We ran HISS on a (110)-oriented surface of Cu₅Ag in P4/mmm, #123 (3.7-Å-thick slab) (remark: doubtful: it includes the strain energy of another functional's geometry) and found that its surface energy is 1.3 J/m². We ran r²SCAN+SOC on a (112̄0)-oriented surface of ZnCuAs in P6₃mc, #186 (8.2-Å-thick slab) (remark: doubtful: it includes the strain energy of another functional's geometry) and found that its surface energy is 0.8 J/m². We ran r²SCAN on a (112̄0)-oriented surface of AlMo₂C in R3m, #160 (7.5-Å-thick slab) and found that its surface energy is 2.5 J/m². We ran HSE06 on a (100)-oriented surface of Ru₂BaBP in I4mm, #107 (8.0-Å-thick slab) (remark: doubtful: it includes the strain energy of another functional's geometry) and found that its surface energy is 1.7 J/m².